AlInGaBAs4 (Pm) was studied in r2SCAN, where its calculated band gap equals 0.6 eV. Within HSE06, AgCdAsO4 (I-4) (on the lattice of AgZnAsO4) is found to have a calculated band gap of 2.3 eV. AuSn (Fm-3m) was studied in BEEF-vdW, where its calculated band gap equals 0.0 eV. As measured, AuSn (B8_1, P63/mmc) has a band gap of 0 eV (a metal, no gap). Ge13C (I-4m2) (-2% biaxial strain in the (001) plane) was studied in r2SCAN+SOC, where its calculated band gap equals 0.0 eV. ordered Ga0.5Al0.5N (C2/m) (on the lattice of ScAlN2) was studied in HSE06, where its calculated band gap equals 3.0 eV. Within HSE06, Tl2PdCl3Br (Amm2) (+1.6% uniaxial strain along [001], other dimensions held) is found to have a calculated band gap of 2.0 eV. Ag2HgGeSe3Te (Cm) was studied in optB88-vdW, where its calculated band gap equals 0.0 eV. Within r2SCAN, CaYPt4Zn2 (P-6m2) is found to have a calculated band gap of 0.0 eV. MgSiO3 ilmenite (+6.75% shear strain between [11-20] and [0001]) was studied in r2SCAN+D3(BJ), where its calculated band gap equals 7.1 eV. Measurements on unstrained MgSiO3 (enstatite, Pbca) find a band gap of 8.8 eV (300 K, normal-incidence specular reflectance). Within HSE06, Zn9AlGa2 (P-1) is found to have a calculated band gap of 0.0 eV. Within HSE12s, Ta2NbAsB2 (Amm2) is found to have a calculated band gap of 0.0 eV. Within evGW0@r2SCAN, Ba4PbO5 (I4) is found to have a calculated band gap of 3.5 eV. ordered Ba0.75Ca0.25Te (Cmmm) (+2% biaxial strain in the (001) plane) was studied in optB88-vdW, where its calculated band gap equals 2.0 eV. SiGeN2O (P21) was studied in PBEsol, where its calculated band gap equals 3.8 eV. AlBN2 (P3m1) (+6.75% shear strain between [11-20] and [1-100]) was studied in r2SCAN, where its calculated band gap equals 4.5 eV. ordered HfGa0.5Al0.5 (Fm-3m) was studied in LDA, where its calculated band gap equals 0.0 eV.